Calculated properties

Task: estimate the r²SCAN result for CuAu-ordered AlGaAs$_2$ [P$\bar{4}$m2, No. 115] (remark: doubtful: it includes the strain energy of another functional's geometry).
Answer: formation energy referenced to the F$\bar{4}$3m phases of GaAs and AlAs 3.386 meV atom⁻¹

Task: estimate the HSE result for luzonite AlGa$_3$As$_4$ [P$\bar{4}$3m, No. 215] (remark: doubtful: it includes the strain energy of another functional's geometry).
Answer: formation energy referenced to the F$\bar{4}$3m phases of GaAs and AlAs 2.029 meV atom⁻¹